RPBE gives the (10-10) surface of D019 Fe3Sn (space group P63/mmc) a COOH adsorption energy (RPBE) of -0.15 eV, a HCOO adsorption energy (RPBE) of -0.89 eV and a ΔE_COOH* − ΔE_HCOO* calculated with RPBE of 0.732 eV.
RPBE predicts that the (001) surface of GdNi2Sn (space group Pmma) has a COOH adsorption energy (RPBE) of -0.61 eV, a HCOO adsorption energy (RPBE) of -2.09 eV and a ΔE_COOH* − ΔE_HCOO* calculated with RPBE of 1.484 eV.
RPBE predicts that the (100) face of Ni$_{2}$GaO$_{4}$ (space group No. 227) has a COOH adsorption energy (RPBE) of -1.02 eV.
RPBE gives the (110) face of MnGa$_{4}$ (space group No. 229) (slab: large) a COOH adsorption energy (RPBE) of -0.97 eV, a HCOO adsorption energy (RPBE) of -1.89 eV and a ΔE_COOH* − ΔE_HCOO* calculated with RPBE of 0.914 eV.
RPBE predicts that the (51-1) surface of Fe8Al2Si (space group C2/m) has a COOH adsorption energy (RPBE) of -0.96 eV, a HCOO adsorption energy (RPBE) of -1.33 eV and a ΔE_COOH* − ΔE_HCOO* calculated with RPBE of 0.366 eV.
RPBE gives the (110) surface of HgTe (space group F-43m) (slab: large) (remark: relaxed again to a volume 11% larger than its try's) a COOH adsorption energy (RPBE) of 0.79 eV, a HCOO adsorption energy (RPBE) of 0.82 eV and a ΔE_COOH* − ΔE_HCOO* calculated with RPBE of -0.033 eV.
RPBE gives the (111) face of GdCd$_{2}$Sn (space group No. 123) (slab: large) a COOH adsorption energy (RPBE) of -0.80 eV, a HCOO adsorption energy (RPBE) of -2.03 eV and a ΔE_COOH* − ΔE_HCOO* calculated with RPBE of 1.232 eV.
RPBE predicts that the (001) face of CuIn$_{3}$ (space group No. 11) (remark: relaxed again to a volume 10% larger than its try's) has a COOH adsorption energy (RPBE) of 0.23 eV, a HCOO adsorption energy (RPBE) of -0.71 eV and a ΔE_COOH* − ΔE_HCOO* calculated with RPBE of 0.933 eV.
RPBE gives the (001) face of Sc$_{2}$Te (space group No. 129) (slab: large) a COOH adsorption energy (RPBE) of -1.46 eV, a HCOO adsorption energy (RPBE) of -3.12 eV and a ΔE_COOH* − ΔE_HCOO* calculated with RPBE of 1.652 eV.